Computed values

low-density non-crystalline InGaZnO4 (mass density 5.24 g/cm³), Ga atom (bonded to 4 O; 3.21 Å from the defect) at an O vacancy holding two H (charge +2; as one H on metal and a hydroxyl; the missing O was bonded to 2 Ga and 2 Zn; nearest metals Ga at 1.8 Å, Ga at 1.9 Å, Zn at 2.6 Å, Zn at 3.4 Å and Zn at 3.6 Å)
functional: HSE06 on r²SCAN geometries
remark: such values missed their lab check; a learned potential made the glass; includes a lasting rearrangement of the glass
C_Q(⁷¹Ga): 17.5 MHz